Computed values

r2SCAN+rVV10 gives O3 adsorbed on hydroxylated bixbyite In2O3(111), with 3.4 bridging OH per nm² (coverage 0.56 per nm², intact) a shortest bond from adsorbate O to surface In of 2.40 Å and a largest adsorption-induced change in O-O bond length of 0.052 Å.